formula, symmetry, system, functional, remark, result, experiment
In2Ga2AlAs5, Imm2, on the lattice of In2Ga2AlSb5, r2SCAN+D3(BJ)-ATM, -, calculated energy band gap 0.0 eV, -
β-TaNO, "P21/c, #14", -, PET-OMat-S (machine-learned potential), -, isotropic average of the lattice thermal conductivity tensor at 300 K 19.02 W m⁻¹ K⁻¹; orientation-averaged phonon thermal conductivity at 300 K for isotopically pure material 19.03 W m⁻¹ K⁻¹, -
Zr2P2O, "C2/m, #12", -, HISS+SOC, -, calculated energy band gap 0.0 eV, -
YGe2, "I4/mmm, #139", -, PBEsol, -, formation energy per atom -0.5 eV atom⁻¹, -
MgZn7S4Se4, P3m1, -, r2SCAN, without LO-TO splitting, highest-frequency Γ mode without LO–TO splitting 391 cm⁻¹, -
NaSbSe2, R-3m, -0.75% biaxial strain in the (11-20) plane, Hartree-Fock, -, total energy per atom referenced to zero strain 0.783 meV atom⁻¹; average of the two in-plane principal stresses (tension taken as positive) -0.607 GPa, -
zinc metasilicate (ZnSiO3), "R3c, #161", -, PBEsol, -, second-order elastic constant C33 386.3 GPa; second-order elastic constant C44 127.5 GPa; maximum zone-centre vibrational frequency of the computational cell 811.6 cm⁻¹; Poisson's ratio (Voigt–Reuss–Hill average) 0.255; longitudinal wave velocity of the polycrystalline aggregate 8.916 km/s; transverse elastic wave velocity in the polycrystal 5.111 km/s, -
K3CsFr2Br6, "C2/m, #12", -, DD-RSH-CAM+SOC, -, calculated energy band gap 7.1 eV, -
BaSrCdAs2, Cmc21, on the lattice of BaSrMgAs2, r2SCAN, doubtful, average electronic part of the relative permittivity 9.125; directionally averaged long-wavelength refractive index 3.021, -
PdK2S2, "Cmc21, #36", -, PBEsol, -, average volume per atom 24 Å^3/atom, -
CdPt2Ca2, "Immm, #71", -, PET-MAD-S 1.6 (machine-learned potential), -, formation energy per atom -0.9 eV atom⁻¹, -
SiGe, P3m1, -, PBEsol, -, calculated energy band gap 0.4 eV, "Si0.5Ge0.5 (alloy, amorphous): optical gap 1.43 eV (film, hydrogenated a-Si,Ge:H, about 50 at.% Ge, magnetron sputtered, Tauc plot)"